Simulation summary

Compound & Space group & Theory & Result \\
\hline
Sr$_2$AuP & R3m, rhombohedral & GGA-PBEsol & elastic constant C33 52.44 GPa; elastic constant C44 17.81 GPa; Poisson's ratio (Hill average) 0.291; longitudinal speed of sound in a polycrystal 3.212 km/s; transverse speed of sound in a polycrystal 1.744 km/s; elastic Debye temperature 185.5 K \\
Ga$_3$AlP$_3$Sb & R3m, rhombohedral & GFN1-xTB (tight binding) & volume 23 Å³ per atom \\